Simulation summary

HISS gives a neutral O vacancy in Ag2CrO2 in P-3m1 (35-atom cell) a net spin magnetisation per cell of 21.78 μ_B and a maximum atom-resolved spin moment of 2.631 μ_B.
hybrid DFT (HSE06) gives the hexagonal Cu2 Hf1(11-20) surface in P6/mmm (10.6 Å thin film) a DOS within ~0.2 eV of E_F of 0.540 states/eV per atom.
DFT (r2SCAN) gives a neutral O vacancy (next to 2 Cd and 2 Zn) in CdZnO2 in Cmmm (32-atom cell, from the pure elements) a defect formation enthalpy ΔH_f of 2.9 eV.
TASK predicts that the point defect As_Se (site 2 of 4) in triclinic Cd1 S2 Se4 Zn5 in P1 (1 out of 8) (remark: doubtful: the moment doesn't fit the electron count, so bands are partly filled on this k-mesh) has a net spin magnetisation per cell of 0.556 μ_B and a maximum atom-resolved spin moment of 0.122 μ_B.
DFT (r2SCAN) gives the point defect Ni_Zn in zinc metasilicate ilmenite (1 out of 8) a net spin magnetisation per cell of 2 μ_B and a maximum atom-resolved spin moment of 1.684 μ_B.
hybrid DFT (HSE06) predicts that the hexagonal Al1 Pt2 Si1 Zn4(11-20) surface in P-6m2 (8.4 Å thin film) (remark: doubtful: it includes the strain energy of another functional's geometry) has an E_surf of 1.3 J/m^2.
DFT (r2SCAN) gives the point defect Au_P in wurtzite-derived Mg2PN3 (1 out of 6) a net spin magnetisation per cell of 2 μ_B and a maximum atom-resolved spin moment of 0.457 μ_B.
r2SCAN+rVV10 predicts that the point defect Ga_Al in L21 Co2FeAl (1 out of 8) has a DOS within ~0.4 eV of E_F of 0.380 states/eV per atom, a spin polarisation of the electronic states near the Fermi level of -3.47 %, a net spin magnetisation per cell of 40.36 μ_B and a maximum atom-resolved spin moment of 2.946 μ_B.
r2SCAN+SOC predicts that the tetragonal Hf5 Mo1 Ru4(101) surface in P4/mmm (9.5 Å thin film) has a work function Φ of 3.7 eV.
DFT (PBEsol) gives monoclinic ordered KC2N2I0.5Br0.5 in C2/m a VRH shear modulus G of 3.32 GPa, an E_Hill of 9.01 GPa, a highest Γ-point phonon frequency of the simulation cell of 2159 cm⁻¹, a Poisson's ratio from the Hill-averaged bulk and shear moduli of 0.357, a polycrystalline longitudinal sound velocity of 2.609 km/s and a polycrystalline transverse sound velocity of 1.231 km/s.
DFT (r2SCAN) predicts that Cu substituting for Ga in V2GaC in P63/mmc (1 in 8) has a substitution energy E_sub of 1.0 eV.
HSE12s predicts that the (010) surface of RbSr2TaO5 in Immm (12.5 Å film) has an ionization energy of 6.0 eV.
DFT (r2SCAN) gives the point defect Nb_Zr (site 1 of 2) in rhombohedral B2 Co3 Zr1 in R-3m (1 out of 6) a substitution energy E_sub of 0.6 eV.
DFT (PBEsol) predicts that a (110) thin film of Al1 Au2 (slab thickness of about 8 Å) (remark: doubtful) has a work function Φ of 4.7 eV.
hybrid DFT (HSE06) gives the monoclinic Ba3 Ir1 O6(010) surface in C2/m (6.0 Å thin film) (remark: not the ground state) a total magnetic moment per atom of 0.3 Bohr magnetons per atom.
WC gives rhombohedral Hg1 S3 Zn2 in R3m an orientationally averaged effective hole mass (harmonic average) of 0.323 m0.
PET-OMAD-S+D3(BJ) (machine-learned potential) gives monoclinic ordered InSe0.75S0.25 in P2/m a VRH shear modulus G of 17.39 GPa, an E_Hill of 44.87 GPa and a Poisson's ratio from the Hill-averaged bulk and shear moduli of 0.290.
hybrid DFT (HSE06) gives the (110) surface of NbW2Mo in F-43m (11.2 Å film) a work function Φ of 4.7 eV.
DFT (PBEsol) gives monoclinic Ge5 Si6 Sn1 in Pm a computed largest spacing between adjacent energy levels near the Fermi level of 0.219 eV and a computed energy gap between occupied and unoccupied states of 0.219 eV.
hybrid DFT (HSE06) predicts that the point defect Cu_Sn in orthorhombic stannous oxide in Pca21 (1 out of 16) (remark: doubtful) has a computed largest spacing between adjacent energy levels near the Fermi level of 1.547 eV. Experiment gives undoped SnO (P4/nmm) a band gap of 0.7 eV (indirect, approximate).
DFT (r2SCAN) gives the tetragonal Cl1 Ni1 O3 Sr2(100) surface in P4/nmm (7.6 Å thin film) an average nearest-neighbour interatomic distance of 2.205 Å, a vertical distance between the film's topmost and bottommost nuclei of 6.374 Å and a closest atom–atom distance of 1.785 Å.
N12 gives a neutral Sb vacancy (site 2 of 6) in In3Ga4AsSb6 in P1 (28-atom cell, from the pure elements) a defect formation enthalpy ΔH_f of 2.2 eV.
PET-OMAD-S (machine-learned potential) gives the point defect V_Pt[0] (next to 2 Pd, 8 Pt and 2 Ru) in tetragonal Pd1 Pt6 Ru1 in P4/mmm (vs. pure elements, 32 atoms/cell) a defect formation enthalpy ΔH_f of 1.5 eV.
DFT (LDA) gives a (110) thin film of silver(I) bromide (~14 Å thick, outermost Ag replaced by Rb) an electron affinity χ of 0.7 eV.